Calculated properties

crystal; system; method; remark; result
unsupported (111) nanosheet comprising 5 cationic layers of c-HfO2 (Fm-3m); at -1.5% biaxial strain, bare, held to its symmetry; r²SCAN on r²SCAN+rVV10 geometries; "not checked against measurements; keeps its phase only while its symmetry is held"; "γ_surf (mean of both faces, relative to the equally strained crystal) 0.93 J/m^2; energy difference ΔE relative to the undeformed monoclinic (P21/c) bulk crystal 501.8 meV per cation; absolute difference in E_vac between the top and bottom surfaces 0.00 eV"
dissociative electron capture by gaseous IrH2Cl2 to give IrH2Cl⁻ and atomic chlorine; -; CCSD(T)//ωB97X-D3(BJ); not checked against measurements; thermochemical onset at 0 K 0.80 eV
CsCl-type LuPd; -; TASK; not checked against measurements; "ballistic-limit conductance per cross-sectional area, current crossing the (001) plane 0.797 ×10¹⁵ S/m²; ballistic-limit conductance per cross-sectional area, current crossing the (110) plane 0.901 ×10¹⁵ S/m²; ballistic-limit conductance per cross-sectional area, current crossing the (111) plane 0.942 ×10¹⁵ S/m²; mean ballistic G/A, averaged over all planes 0.892 ×10¹⁵ S/m²"
a free-standing (11-20) film of 10 cation layers cut from wurtzite (P63mc) ZnO; with 3 H2O taken up on each face per 29 Å² cell; one-shot HSE06 on r²SCAN+rVV10 orbitals and geometries; "not checked against measurements; some molecules are loosely bound and turn easily; sensitive to the arrangement of H; the k-mesh can miss a band edge"; "IP (average of both sides) 6.51 eV; electron affinity referenced to the mean vacuum level of the two surfaces 3.56 eV; calculated band gap (counting any surface states) 2.94 eV"
amorphous phase of InGaZnO4 (3 K/ps quench); O atom (bonded to 3 In and 1 Ga at 1.92 to 2.28 Å), defect-free, quenched sample 8; HSE06 on r²SCAN geometries; "such values missed their lab check; a learned potential made the glass"; ¹⁷O QCC (C_Q) -1.68 MHz
gaseous BH; name: boron monohydride; binary-encounter-Bethe (BEB) theory on Hartree-Fock orbitals with an ωB97M-V threshold; not checked against measurements; "maximum total electron-impact ionization cross section 2.88 Å²; position of the maximum in the electron ionisation cross-section 58 eV"
pristine (0001) face of the α polymorph of Al2O3; ordered monolayer of the sulfonic acid C8H18O3S (R-SO3H → RSO3* + H*, R = octyl, H* on a surface anion), 3.41 molecules per nm², 2 per cell; optB88-vdW on rev-vdW-DF2 geometries; "this kind of calculation missed its lab check; such changes were mostly too negative"; surface-dipole contribution to the work function change on coating (vacuum-level step, no band bending) -0.03 eV
initially clean Si(100)-p(2×2) (asymmetric dimers) with 1.7 HF/nm² added; recoil ejection of H from the surface, kick along the outward normal to the H atom, which has 1 H-Si bond to the surface and lies 0.07 Å below the highest atom, 1.18 nm² cell at 0 K; r²SCAN; -; "H–Si internuclear separation for the bond holding it to the surface before the recoil is applied 1.49 Å; Bader charge on the kicked H atom before the kick -0.60 e"
gaseous TaCl4(SMe)⁺; doublet, cation of: tetrachloro(methanethiolato)tantalum; ωB97X-D3(BJ); -; "distance from the Ta centre to the nearest ligand Cl atom 2.229 Å; largest Ta–Cl separation between centre and ligand 2.243 Å; R_Ta–S 2.658 Å; smallest ∠(Cl–Ta–Cl) 98 degrees; largest chlorine–tantalum–chlorine bond angle 119 degrees; smallest angle subtended at tantalum by its chlorine and sulfur neighbours 81 degrees"
fcc Cu Σ9 (114)[1-10] symmetrical tilt grain boundary containing Co; 0.92 solute atoms per nm²; GGA-PBEsol; "the same calculation in r2SCAN missed its lab check; a lower structure may exist; the solute's site lies off the boundary plane"; segregation energy at the most stable site, relative to the most stable site in bulk Cu (negative = bound) 0.09 eV
gas-phase DEA pathway of WO2(NH2) with WO2⁻ as the ionic fragment and NH2 as the neutral fragment; -; r²SCAN-D4//ωB97X-D3(BJ); not checked against measurements; thermochemical onset at 0 K 2.52 eV
amorphous ternary oxide containing gallium and zinc in a mole ratio of 1 to 1; "Ga atom (neighbours O at 1.85, 1.85 and 1.85 Å; nearest metal Ga at 2.80 Å; 1.7 Å from the defect) with the most spin in its sphere at an O vacancy (charge +1; the missing O was bonded to 2 Ga and 2 Zn; nearest metals Ga at 1.7 Å, Zn at 2.0 Å, Ga at 2.5 Å, Zn at 2.7 Å and Zn at 2.9 Å)"; r²SCAN; "not checked against measurements; a learned potential made the glass; this method's Ga and In couplings were 30 to 70% too small in two measured radicals; the isotropic part lacks core polarization; this form is never the stable one in HSE06"; "isotropic average Tr(A)/3 of the ⁶⁹Ga hyperfine tensor 1850 MHz; gallium-69 principal hyperfine value of least magnitude 1783 MHz; principal ⁶⁹Ga hyperfine coupling constant of intermediate magnitude 1785 MHz; ⁶⁹Ga hyperfine tensor eigenvalue of greatest magnitude 1983 MHz"
[Cu(H2PO2)(H2O)5]+ in water; "octahedral, doublet, ligand bound by 1 O; ligand, in any protonation state: hypophosphite"; B3LYP-D4/C-PCM with no outer waters; -; "length of the copper–oxygen bond to the ligand 1.957 Å; shortest Cu–O_w bond distance 2.032 Å; greatest copper–oxygen bond length to an aqua ligand 2.366 Å"
alpha-GeSe; Li(Ge); r²SCAN+rVV10 with HSE06 band edges + a hydrogenic model with r²SCAN's band mass; this method missed its lab check; "(−/0) CTL above the VBM 0.04 eV; (−/0) CTL below the CBM 1.31 eV"
B1 MgO; Ag(Mg), in its lowest form at each charge; HSE; "the supercell may bias an open shell's anisotropy; not checked against measurements"; "(0/-1) charge transition level above the VBM at -1.5% hydrostatic volume change 2.710 eV; (0/-1) charge transition level above the VBM at +1.5% hydrostatic volume change 2.576 eV; E_v-referenced 0/-1 charge-state transition energy at -2% biaxial strain in the (001) plane, most favourable orientation 2.867 eV; E_v-referenced 0/-1 charge-state transition energy at +2% biaxial strain in the (001) plane, most favourable orientation 2.590 eV; thermodynamic transition level (0/-1) relative to the valence band maximum, uniaxial stress along [110] giving -1% strain, energetically preferred orientation 2.675 eV; thermodynamic transition level (0/-1) relative to the valence band maximum, uniaxial stress along [110] giving +1% strain, energetically preferred orientation 2.589 eV"
amorphous ternary oxide containing gallium and zinc in a mole ratio of 1 to 5; O atom (bonded to 4 Zn at 1.88 to 2.34 Å), defect-free, quenched sample 2; r²SCAN with semicore states; "such values missed their lab check; a learned potential made the glass; the sign means little, as η is near 1"; ¹⁷O QCC (C_Q) 3.08 MHz